DFT results

- Ta8B3P (P422): PET-MAD-S 1.6 (machine-learned potential) modulus of rigidity (Hill average) 145.7 GPa, Young's modulus (Voigt–Reuss–Hill average) 356.6 GPa, highest zone-center phonon frequency of the computed cell 568.9 cm-1, energy relative to the composition-weighted average of Ta2B and Ta2P in their I4/mcm forms -41.86 meV atom⁻¹, ν_VRH 0.224, longitudinal wave velocity of the polycrystalline aggregate 5.239 km/s
- VW3 (Immm): PET-OMAD-S (machine-learned potential) modulus of rigidity (Hill average) 99.28 GPa, Young's modulus (Voigt–Reuss–Hill average) 264.9 GPa, c11 398.1 GPa, c12 201.8 GPa, c13 197.8 GPa, c33 402.0 GPa